Calculated properties

Q: What does PBEsol on r2SCAN+rVV10 geometries give for the short-circuited RuAl(001)/wz-Ga0.67Sc0.33N(0001)/RuAl(001) heterostructure with each electrode terminated by its Al plane (8 cation layers, cation-ordered alloy with the minority species in zigzag chains, CsCl-structured RuAl strained into lattice match with the film, sharp-interface monodomain model) (remark: the same calculation in HSE06 missed its lab check)?
A: The n-type Schottky barrier with polarisation pointing away from the interface is 0.98 eV, the electron injection barrier at the electrode to which the polarization points is 0.79 eV, the hole barrier Φ_h at the interface with negative bound polarization charge is 2.06 eV and the hole SBH at the interface on the head side of the polarization vector is 2.25 eV.